Calculated properties

We ran r2SCAN+rVV10 on the Ag3Sn(001) (Pmmn)/ScAlN2(100) (Pmc21) [wurtzite (11-20)] interface and found that its shortest distance across is 2.22 Å and its interface dipole is 2.11 eV.

We ran r2SCAN+rVV10 on P63/mmc Hf(0001) on R-3m YOF(0001) and found that its shortest distance across is 2.20 Å and its interface dipole is 1.94 eV.

When Pm-3m CoAl(110) on R3c Ag3AsS3(11-20) is calculated with r2SCAN+rVV10 (remark: this method failed a lab check: work of separation), the work of separation is 1.74 J/m².

When WTeSe on InSe is calculated with HSE06 with r2SCAN's spin-orbit shift, the calculated lower sheet's gap is 2.39 eV and the calculated upper sheet's gap is 1.49 eV.

When MoSi2N4/MoTe2 bilayer is calculated with r2SCAN+rVV10, the binding energy is 18.7 meV/Å², the spacing is 3.63 Å and the interface dipole is -0.144 eV.

When the Hg0.25Mg0.75S0.875Te0.125/AlP0.375Sb0.625 heterojunction (substrate: InP(110)) is calculated with HSE06 + spin-orbit coupling, the hole barrier from the first layer into the second is -1.29 eV, the calculated first layer's gap is 2.18 eV and the calculated second layer's gap is 1.37 eV.

We ran r2SCAN+rVV10 with HSE06 band edges on a V3B4(001) (Immm)/NiF2(100) (P42/mnm) Schottky contact (remark: this method failed a lab check: a barrier's change between two metals on one substrate) and found that its electron barrier is 2.12 eV and its hole barrier is 3.87 eV.

When the BaPd(111) (Cmcm)/MgS(100) (Fm-3m) interface is calculated with r2SCAN+rVV10 (remark: this method failed a lab check: work of separation), the work of separation is 0.569 J/m².